First-principles data

- hydroxylated rutile SnO2(110), with 4.7 terminal OH and 4.7 bridging OH per nm², ordered monolayer of the aminosilane C16H37NSi (O-H* + R-SiMe2(NMe2) → O-SiMe2R* + HNMe2, R = dodecyl), 3.11 molecules per nm², 2 per cell: rev-vdW-DF2 (remark: this kind of calculation missed its lab check; sensitive to the slab's thickness; such tilts were far too large) average chain tilt angle with respect to the surface normal 51 degrees
- pristine (1-102) face of the α polymorph of Al2O3, ordered monolayer of the alcohol C4H10O (R-OH → RO* + H*, R = butyl, H* on a surface anion), 2.74 molecules per nm², 2 per cell: rev-vdW-DF2 (remark: this kind of calculation missed its lab check; such tilts were far too large; protons moved, so the layer isn't quite the equation's product) average chain tilt angle with respect to the surface normal 94 degrees
- adsorbate-free RuAl(110), ordered monolayer of the phosphonic acid C8H19O3P (R-PO(OH)2 → RPO3* + H2, R = octyl), 3.19 molecules per nm², 2 per cell: rev-vdW-DF2 (remark: this kind of calculation missed its lab check; r2SCAN+rVV10's magnetism here may be an artefact; such tilts were far too large; the molecules pull a cation off the surface, and may etch it) average chain tilt angle with respect to the surface normal 56.5 degrees
- adsorbate-free TiN(100), ordered monolayer of the phosphonic acid C6H2F5O3P (R-PO(OH)2 → RPO3H* + ½ H2, R = pentafluorophenyl), 3.74 molecules per nm², 2 per cell: rev-vdW-DF2 (remark: this kind of calculation missed its lab check; such tilts were far too large) average chain tilt angle with respect to the surface normal 48 degrees
- bare Ir(111) substrate, ordered monolayer of the carboxylic acid C8H8O2 (R-COOH → RCOO* + ½ H2, R = benzyl), 4.49 molecules per nm², 2 per cell: rev-vdW-DF2 (remark: this kind of calculation missed its lab check; such tilts were far too large) average chain tilt angle with respect to the surface normal 58.5 degrees
- bare GaN(10-10), ordered monolayer of the carboxylic acid C13H23F3O2 (R-COOH → RCOO* + H*, R = 12,12,12-trifluorododecyl, H* on a surface anion), 2.43 molecules per nm², 2 per cell: rev-vdW-DF2 (remark: this kind of calculation missed its lab check; such tilts were far too large) average chain tilt angle with respect to the surface normal 65 degrees
- pristine (110) surface of rutile TiO2, ordered monolayer of the thiol C7H8S (R-SH → RS* + H*, R = benzyl, H* on a surface anion), 3.49 molecules per nm², 2 per cell: rev-vdW-DF2 (remark: this kind of calculation missed its lab check; sensitive to the slab's thickness; such tilts were far too large; protons moved, so the layer isn't quite the equation's product) average chain tilt angle with respect to the surface normal 36 degrees